Calculated properties

When WF6 adsorbed on amorphous HfO2 with 6.7 OH per nm² (1.19 nm² cell, gas at 10 Pa) is calculated with transition-state theory on r2SCAN+rVV10 (remark: not checked against measurements; includes a rearrangement of the surface; one patch of a glass that a learned potential made), the log10 of the equilibrium fractional coverage by the intact molecule, ignoring reactions (250 °C) is 0.0.
We ran RPBE on the Σ59 (3 3 10)[1-10] symmetric tilt grain boundary in bcc Mo (remark: not checked against measurements) and found that its work of separation is 3.85 J/m².
We ran r²SCAN on wurtzite GaN with Sc on 33.3% of the cation sites ((0001) film at +1% biaxial strain, one quasi-random Ga32Sc16N48 cell, single domain) (remark: not checked against measurements) and found that its piezoelectric constant e33 is 1.98 C/m², its piezoelectric constant e31 is -0.47 C/m², its piezoelectric constant e15 is -0.18 C/m² and its piezoelectric constant e31,f of a clamped film is -1.56 C/m².
When an In atom (bonded to 6 O; 3.99 Å from the defect) at an O vacancy holding one H (charge +1; as H on metal; the missing O was bonded to 3 In and 1 Zn; nearest metals In at 2.0 Å, In at 2.2 Å, Zn at 2.3 Å, In at 2.4 Å and Zn at 3.2 Å) in amorphous InGaZnO_x (In/Ga/Zn molar ratio 4/1/1) is calculated with r²SCAN (remark: such values missed their lab check, which had only other elements; a learned potential made the glass), the quadrupole coupling C_Q of ¹¹⁵In is 208 MHz and the field-gradient asymmetry η is 0.82.
When the aqueous reaction HF + H6N2O2Si2 (SMILES O[Si]1(O)N[SiH2]N1) → SiF(OH)2(NHSiH2NH2) (undissociated molecules at 1 mol/L in pure water, no explicit solvent) is calculated with PBE0-D3(BJ)/SMD//B3LYP-D4 (remark: checked against only a few measurements; the continuum hydrates HF too weakly), the Gibbs energy of reaction at 25 °C is -125.9 kJ/mol.
We ran HSE06 on r2SCAN geometries on an H atom (neighbours In at 1.85 Å (which has 4 O), In at 2.04 Å (5 O); nearest O at 2.77 and 2.81 Å) at an O vacancy holding one H (charge -1; as H on metal; the missing O was bonded to 2 In and 1 Ga; nearest metals Ga at 1.9 Å, In at 2.0 Å, In at 2.2 Å, Zn at 3.3 Å and Zn at 3.4 Å) in reduced-density amorphous InGaZnO4 (ρ = 4.75 g cm⁻³) (remark: such values missed their lab check, which had only other elements; a learned potential made the glass; the structure isn't a minimum in HSE06; metals trap two of the electrons, and in HSE06 such forms are almost never as stable as charge +1) and found that its quadrupole coupling C_Q of ²H is 0.054 MHz and its field-gradient asymmetry η is 0.23.
We ran rev-vdW-DF2//r2SCAN+rVV10 on Cl-substituted, OH-terminated amorphous SiO2 (rearranged, 4.1 OH nm⁻² replaced) (1.45 nm² slab cell) (remark: a rebuilt layer, which a real surface needn't reach; one patch of a glass that a learned potential made) and found that its shift of the vacuum level from the unmodified surface (against the potential deep in the slab) is 0.61 eV.
We ran r2SCAN + one-dimensional multiphonon theory with HSE06 coupling on a complex of interstitial O and interstitial H (O_{i}–H_{i}) in β-silicon nitride (spin magnetic moments of 1 and 0 μB in charge states 0 and -1, respectively, metastable in charge state 0) (remark: one charge is never the lowest (negative U); from an extrapolated curve; near or past the s-wave limit, so it only shows fast capture; such values missed their lab check badly, and real capture can be far faster) and found that its direct multiphonon capture cross-section at 300 K (hole capture at charge -1) is 1.8e-14 cm².
We ran RPBE//rev-vdW-DF2 on the reaction Ir(CH2CHCH2)(CO)* → Ir(CO)* + CH2CHCH2* on Si-terminated IrSi(011) (axes b < a < c) and found that its activation barrier from the adsorbed reactant is 0.34 eV.
When a single Mo adatom on Ta(110) with Co in a quarter of its top layer is calculated with r2SCAN+rVV10 (remark: not checked against measurements; the adatom is metastable, as it's lower once it enters or rearranges the surface; the slab's magnetism may be an artefact; the added element's arrangement is assumed), the hopping diffusion barrier in the easiest direction is 1.647 eV and the barrier for exchange with a surface atom is 0.336 eV.
We ran rev-vdW-DF2 on the reaction HCO* → CO* + H* on Al/Sc-terminated Al3Sc(111) and found that its C-H distance in the transition state (breaking bond) is 1.43 Å, its magnitude of the transition state's imaginary frequency (rigid slab) is 613 cm-1, its net Bader charge on the adsorbate in the transition state is -0.90 e and its zero-point correction to the forward barrier is -0.15 eV.
When interstitial O at the Σ9 (221)[1-10] symmetric tilt grain boundary in fluorite CoSi2 (solute concentration at the boundary of 1 atom/1.27 nm²) is calculated with RPBE (remark: not checked against measurements), the segregation energy from an interstitial site in bulk CoSi2 (negative if bound) (most stable site) is -1.25 eV.
We ran r²SCAN on off-center C on Si's site in Ru2Si (space group Pnma) (remark: not checked against measurements) and found that its formation energy relative to that of C's most stable site (extreme Ru-rich limit, where a native defect costs no energy) is 0.15 eV, its formation energy relative to that of C's most stable site (extreme Si-rich limit, where a native defect costs no energy) is 1.54 eV and its formation energy relative to that of C's most stable site (chemical potentials midway between their two extremes) is 0.84 eV.
When an O atom (bonded to 3 In and 1 Ga; 3.81 Å from the defect) at interstitial H (charge -1; as H on metal; nearest metals Zn at 1.7 Å, In at 1.9 Å, Zn at 2.7 Å, Ga at 2.9 Å and Zn at 3.4 Å) in amorphous In-Ga-Zn oxide (In:Ga:Zn = 1:1:2) is calculated with r²SCAN (remark: not checked against measurements; a learned potential made the glass; usually not the lowest form at this charge; includes a lasting rearrangement of the glass; without the cell's charged background, about 0.2 eV higher per unit of positive charge; with the core hole its sign may differ), the initial-state O 1s binding-energy shift (relative to its element's mean in the defect-free film) is 0.63 eV and the initial-state O 1s binding-energy shift (relative to the same atom without the defect) is -0.08 eV.
When the gas-phase dissociative ionization e⁻ + GeH(OMe)3 → GeH(OMe)2⁺ + OCH3 + 2 e⁻ is calculated with ωB97M-V//ωB97X-D3(BJ) (remark: not checked against measurements), the thermochemical threshold energy at 0 K is 10.86 eV.
When one H2O molecule in low-k organosilicate glass (SiCOH) with a 2:3 CH3:Si ratio (Si27C18O45H54 supercell) (most stable site in a single supercell, center 2.23 Å from the nearest unperturbed host atom, shortest guest–host distance d(H–O) = 1.88 Å, static) is calculated with r2SCAN+rVV10 (remark: the glass is a bond-switching model), the harmonic wavenumber of the guest with the glass held still (highest mode) is 3760 cm-1, the harmonic wavenumber of the guest with the glass held still (2nd highest mode) is 3670 cm-1, the harmonic wavenumber of the guest with the glass held still (3rd highest mode) is 1640 cm-1, the harmonic wavenumber of the guest with the glass held still (4th highest mode) is 530 cm-1, the harmonic wavenumber of the guest with the glass held still (5th highest mode) is 430 cm-1 and the harmonic wavenumber of the guest with the glass held still (6th highest mode) is 390 cm-1.